First-principles data

We ran DFT-LDA on monoclinic Ir₂PdNiSiGe₃ (space group #6) and found that its density of states within about 0.4 eV of the Fermi level is 0.278 states/eV per atom and its energy of mixing from Ir2PdNiSi4 and Ir2PdNiGe4 in the Pm structure is -8.681 meV/atom.

When a neutral H interstitial in ScN (space group I4/mmm) (under +1.6% of biaxial strain in the (001) plane, 32-atom cell) is calculated with DFT (PBEsol), the density of states within about 0.4 eV of the Fermi level is 0.070 states/eV per atom.

When Zr replacing Ti in trigonal HfTi₂N₃ (space group #164) (site fraction 1/8) is calculated with optB88-vdW, the density of states within about 0.4 eV of the Fermi level is 0.360 states/eV per atom.

When TaSTe (space group I-4m2) is calculated with AM05 (remark: doubtful), the density of states within about 0.4 eV of the Fermi level is 0.623 states/eV per atom.

When a neutral N interstitial in HfTiN2 (space group P4/mmm) (32-atom cell) is calculated with r2SCAN meta-GGA, the density of states within about 0.4 eV of the Fermi level is 0.353 states/eV per atom.

When As replacing Fe in cubic Co₃NiFe₈ (space group #221) (site fraction 1/16) is calculated with DFT (PBEsol), the density of states within about 0.4 eV of the Fermi level is 0.889 states/eV per atom, the spin polarisation near the Fermi level is -45.09 %, the net spin moment of the cell is 50.31 μB and the largest spin moment on one atom is 2.704 μB.

We ran DFT-LDA on cubic Si₄GeC₃ (space group #215) (remark: doubtful) and found that its density of states within about 0.4 eV of the Fermi level is 0.121 states/eV per atom.

When a neutral vacancy on the Mg sublattice (site 4 of 7) in orthorhombic Mg₁₄MoGa (space group #38) (32-atom host supercell) is calculated with r2SCAN meta-GGA, the density of states within about 0.4 eV of the Fermi level is 0.515 states/eV per atom.

When RhCoPtAl3 (space group Immm) is calculated with DFT-LDA, the density of states within about 0.4 eV of the Fermi level is 0.373 states/eV per atom.

When C replacing N (site 2 of 3) in trigonal Hf₅TiN₆ (space group #164) (dopant: C, 4.17%) is calculated with DFT (PBE), the density of states within about 0.4 eV of the Fermi level is 0.317 states/eV per atom.

When rhombohedral Si₂CGe (space group #160) is calculated with DFT-LDA, the density of states within about 0.4 eV of the Fermi level is 0.219 states/eV per atom.

When hexagonal MoVS₄ (space group #187) is calculated with DFT-LDA, the density of states within about 0.4 eV of the Fermi level is 0.376 states/eV per atom, the spin polarisation near the Fermi level is -8.34 % and the largest spin moment on one atom is 0.395 μB.